First-principles data

compound; space group; case; functional; remark; result
Ca2Cu4GeAs3; #115; neutral Va_As (5-fold site), 30-atom cell, chemical potentials of the pure elements; LDA; doubtful: it includes the strain energy of another functional's geometry; formation energy 3.11 eV
Ir7Al; #225; -; r2SCAN; -; average DOS within approximately ±0.4 eV of the Fermi level 0.747 states/eV per atom
cubic Laves phase NbCr2; -; Na_Nb, 1 out of 8; LAK; -; average DOS within approximately ±0.4 eV of the Fermi level 0.704 states/eV per atom
FeRhSe2; #115; -; r²SCAN+D3(BJ); -; "average DOS within approximately ±0.4 eV of the Fermi level 0.516 states/eV per atom; Voigt–Reuss–Hill shear modulus 29.40 GPa; polycrystalline Young's modulus (Hill) 73.57 GPa; C11 141.0 GPa; C12 74.39 GPa; C13 21.46 GPa"
K2CN2; C2/m; (100) surface, 5.4 Å film; r²SCAN+D3(BJ); -; specific surface energy 0.35 J/m^2
HfTi3C2N2; #160; (11-20) surface, d_slab = 4.6 Å; HSE06; -; average DOS within approximately ±0.2 eV of the Fermi level 0.224 states/eV per atom
KBaCoH6; F-43m; neutral K vacancy, 36-atom cell; r²SCANh; doubtful: the run may have ended in a false, metastable or unconverged electronic or spin state; "calculated largest gap near EF 1.393 eV; calculated E_LUMO − E_HOMO 1.050 eV; largest single-site spin moment (m_max) 0.290 μB"
HfPdSi; #189; -; PET-OMat-S (machine-learned potential); -; "Voigt–Reuss–Hill shear modulus 71.79 GPa; polycrystalline Young's modulus (Hill) 187.4 GPa; C11 240.4 GPa; C12 104.3 GPa; C13 132.3 GPa; C33 226.3 GPa"
InGa4Sb5; I-4; (100) surface, 4.9 Å film; r2SCAN; -; ionization potential (IP) 4.46 eV
Zr4FeCu3; #123; (110) surface, d_slab = 11.3 Å; HSE06; -; "average DOS within approximately ±0.2 eV of the Fermi level 0.548 states/eV per atom; spin polarisation in the vicinity of the Fermi level -9.31 %; largest single-site spin moment (m_max) 2.438 μB"
RuRh3Co2; #156; (11-20) surface, d_slab = 6.6 Å; HISS; -; "average DOS within approximately ±0.2 eV of the Fermi level 0.281 states/eV per atom; spin polarisation in the vicinity of the Fermi level 0.04 %; largest single-site spin moment (m_max) 2.286 μB"
orthorhombic TlO4Cl; -; (001) surface, d_slab = 11.2 Å; HISS; -; ionization potential (IP) 9.05 eV
Zn3In; -; (001) film, t ≈ 8 Å, outermost In atoms replaced with Pb; HSE12s; -; calculated band-gap energy 0.00 eV
Zr3SiO8; #121; neutral Va_Zr (4-fold site), 24-atom simulation cell; PBEsol+SOC; -; "total spin moment per cell 3.999 μB; largest single-site spin moment (m_max) 0.594 μB; maximum absolute local orbital moment 0.004 μB"
FeCoPt2Ni3; #10; -; HSE06; -; magnetic moment per atom 1.20 μB/atom
TiSnPtSe6; P312; -; r2SCAN; doubtful: it includes the strain energy of another functional's geometry; heat of formation -0.66 eV atom⁻¹
Hf2MoPd; Fm-3m; (110) surface, 6.9 Å film; LDA; -; calculated band-gap energy 0.00 eV
MnSn4Te5; #79; -; PET-OMat-S (machine-learned potential); not the ground state; bulk elastic modulus 33 GPa
Fr2KI3; #164; -; PBEsol; -; heat of formation -1.61 eV atom⁻¹
NbCo2Cu; #225; (110) surface, d_slab = 10.2 Å; r²SCAN-L; -; work function Φ 4.57 eV
La6Ag3Au; #38; -; BEEF-vdW; -; "average DOS within approximately ±0.4 eV of the Fermi level 1.311 states/eV per atom; mixing energy relative to La3Au2 and La3Ag2 in the I4/mmm structure -0.627 meV/atom"
Nb4B2SnAs; #187; (11-20) surface, d_slab = 5.0 Å; r2SCAN; -; "mean NN distance 2.324 angstrom; slab thickness between the outermost nuclei 3.878 angstrom; minimum interatomic distance 2.134 angstrom"
Sr4AgAu3Bi4; #215; -; SevenNet-l3i5 (machine-learned potential); -; "transverse elastic wave velocity in the polycrystal 0.719 km s⁻¹; θD from elastic constants 77.74 K"
MgHf2Pd9; #123; Li_Pd (site 2 of 4), 1 out of 18; r2SCAN; -; "lattice constant a 3.952 angstrom; c-axis lattice parameter 11.99 angstrom; mean dopant-site bond length (CN = 12) 2.821 angstrom; volume change per atom -0.122 %"